Crystal, Space group, Functional, Result
Ba4SrPa3O12, Im-3m, r2SCAN, shortest Pa–O distance 2.09 Å; shortest Sr–O distance 2.39 Å; shortest Ba–O distance 3.17 Å
rhombohedral FeF3, R-3c, r2SCAN+U, average spin moment per Fe atom including induced moments 5 Bohr magnetons
Sn4AuBa, "Cmcm, No. 63", r2SCAN, dip position in the reflection spectrum 660 nm; minimum reflectance of the dip 62 %
Al2Cu3Th, "Cmmm, No. 65", r2SCAN, ⟨V_Bader⟩(Th) 22.6 Å^3; ⟨V_Bader⟩(Cu) 16.8 Å^3; ⟨V_Bader⟩(Al) 12.7 Å^3